Task: estimate the HSE06 hybrid DFT result for V_O near the a-La2O3/a-SiO2 interface (0.8 Å into the amorphous La2O3 from interface 2, at a site bonded to 3 La + 1 Si) (remark: one site in one model; the defect moves or rebonds away from this site; a nearby site is lower; a lower state of another sort isn't counted; not converged with the cell's size; a lower structure may be missing; this method missed its lab check).
Answer: E_t − E_v (+2/+1), a-La2O3 1.64 eV, depth of the (+2/+1) defect level below the conduction band edge of amorphous La2O3 3.08 eV, E_t − E_v (+2/+1), a-SiO2 3.79 eV and depth of the (+2/+1) defect level below the conduction band edge of amorphous SiO2 3.68 eV

Task: estimate the HSE06 hybrid DFT result for an O vacancy near the interface of amorphous La2O3 on amorphous HfO2 (5.4 Å into the amorphous HfO2 from interface 1, at a site bonded to 3 Hf) (remark: one site in one model; a metastable level; the glass itself may hold the carrier; the carrier is trapped on other atoms nearby; this method missed its lab check).
Answer: E_t − E_v (0/-1), a-La2O3 4.47 eV, depth of the (0/-1) defect level below the conduction band edge of amorphous La2O3 0.26 eV, E_t − E_v (0/-1), a-HfO2 5.14 eV and depth of the (0/-1) defect level below the conduction band edge of amorphous HfO2 0.41 eV